Simulation summary

[PBEsol] ordered Hf0.5Ti0.5O2 (space group I4_1md): static dielectric constant = 142 [lab value: Hf0.5Ti0.5O2 (phase not stated): static permittivity = 34.6 (ceramic, furnace-cooled (low) form)]
[PBE] ordered SrSe0.75S0.25 (space group Pm-3m): static dielectric constant = 13
[PBEsol] ordered Ga0.2Al0.8P (space group Imm2): static dielectric constant = 11
[PBE] YScAlN3 (space group P3m1): static dielectric constant = 44
[PBE] SeTe2Zn3 (space group F222) (remark: doubtful): static dielectric constant = 12
[r2SCAN] NaLi3PbO4 (space group P-1): static dielectric constant = 14
[PBEsol] ordered Mg0.5Zn0.5Al2O4 (space group F-43m): static dielectric constant = 8
[PBEsol] Ba2H3NO6 (space group P-62m): static dielectric constant = 10